PBEsol on rescaled r2SCAN geometries gives a free-standing 1.29 nm thick (100) film of NiAl (Pm-3m) (9 atomic layers, both faces Al-terminated, 300 K, current along [010]) (remark: not checked against measurements) a ballistic electrical conductance per unit transverse length of 15.9 G₀/nm, a ballistic conductance normalised to cross-sectional area of 0.957 ×10¹⁵ S/m², a conductance per unit cross section relative to bulk in the ballistic limit of 0.962 and a conductivity ratio σ/σ_bulk assuming equal, constant relaxation times of 0.942. PBEsol on rescaled r2SCAN geometries gives a free-standing 0.73 nm thick (11-20) film of WC (P-6m2) (5 atomic layers, 300 K, current along [0001]) (remark: not checked against measurements; functionals differ widely on its moments) a ballistic electrical conductance per unit transverse length of 5.68 G₀/nm, a ballistic conductance normalised to cross-sectional area of 0.606 ×10¹⁵ S/m², a conductance per unit cross section relative to bulk in the ballistic limit of 2.47 and a conductivity ratio σ/σ_bulk assuming equal, constant relaxation times of 1.81. PBEsol + non-self-consistent spin-orbit coupling on rescaled r2SCAN geometries predicts that a freestanding 3.11 nm thick membrane with (111) surface orientation, made of cubic Ir (No. 225) (slab of 14 atomic layers, ordered O adlayer (7.8 atoms/nm²) on the top surface, 300 K, transport along [10-1]) (remark: not checked against measurements) has a ballistic electrical conductance per unit transverse length of 53.5 G₀/nm, a ballistic conductance normalised to cross-sectional area of 1.34 ×10¹⁵ S/m², a conductance per unit cross section relative to bulk in the ballistic limit of 0.689, a conductivity ratio σ/σ_bulk assuming equal, constant relaxation times of 0.499 and a ballistic conductance relative to the clean film along the same crystal direction of 0.790. DFT (r2SCAN) gives a freestanding 0.61 nm thick membrane with (001) surface orientation, made of tetragonal TiAl (No. 123) (indices of the four-atom cell, 3 atomic layers, both faces Al-terminated, 300 K, current along [100]) (remark: not checked against measurements) a ballistic electrical conductance per unit transverse length of 2.46 G₀/nm, a ballistic conductance normalised to cross-sectional area of 0.312 ×10¹⁵ S/m², a conductance per unit cross section relative to bulk in the ballistic limit of 0.366 and a conductivity ratio σ/σ_bulk assuming equal, constant relaxation times of 0.330. PBEsol on rescaled r2SCAN geometries gives a freestanding 0.38 nm thick membrane with (100) surface orientation, made of cubic Rh (No. 225) (d = 2 ML, current parallel to [011], T = 300 K) (remark: not checked against measurements; functionals differ widely on its moments) a ballistic electrical conductance per unit transverse length of 12.0 G₀/nm, a ballistic conductance normalised to cross-sectional area of 2.46 ×10¹⁵ S/m², a conductance per unit cross section relative to bulk in the ballistic limit of 1.06, a conductivity ratio σ/σ_bulk assuming equal, constant relaxation times of 0.695 and a majority-spin fraction of the ballistic conductance of 46 %. RPBE on rescaled r2SCAN geometries gives a freestanding 1.82 nm thick membrane with (111) surface orientation, made of cubic Mo (No. 229) (d = 20 ML, current parallel to [1-21], T = 300 K) (remark: not checked against measurements) a ballistic electrical conductance per unit transverse length of 9.35 G₀/nm, a ballistic conductance normalised to cross-sectional area of 0.395 ×10¹⁵ S/m², a conductance per unit cross section relative to bulk in the ballistic limit of 0.327 and a conductivity ratio σ/σ_bulk assuming equal, constant relaxation times of 0.142. DFT (r2SCAN) gives a freestanding 1.17 nm thick membrane with (10-10) surface orientation, made of hexagonal Ru (No. 194) (10 atomic layers, both surfaces Ru-terminated and cleaved 0.78 Å above the next layer, T = 300 K, transport along [1-210]) (remark: not checked against measurements; magnetic here, unlike the bulk, perhaps spuriously; functionals differ widely on its moments) a ballistic conductance per width G/W at -0.2 eV relative to the Fermi level of 19.9 G₀/nm, a ballistic conductance per width G/W at -0.1 eV relative to the Fermi level of 20.6 G₀/nm, a ballistic conductance per width G/W at +0.1 eV relative to the Fermi level of 20.7 G₀/nm and a ballistic conductance per width G/W at +0.2 eV relative to the Fermi level of 20.3 G₀/nm. DFT (r2SCAN) predicts that a free-standing 0.78 nm thick (111) film of RuAl (Pm-3m) (9 atomic layers, both faces Al-terminated, with 6.5 N atoms/nm² adsorbed in an ordered layer on the top face, 300 K, current along [1-21]) (remark: not checked against measurements; the adsorbed layer is unstable against desorbing as molecules) has a ballistic conductance per width G/W at -0.2 eV relative to the Fermi level of 5.58 G₀/nm, a ballistic conductance per width G/W at -0.1 eV relative to the Fermi level of 4.87 G₀/nm, a ballistic conductance per width G/W at +0.1 eV relative to the Fermi level of 4.03 G₀/nm and a ballistic conductance per width G/W at +0.2 eV relative to the Fermi level of 4.21 G₀/nm.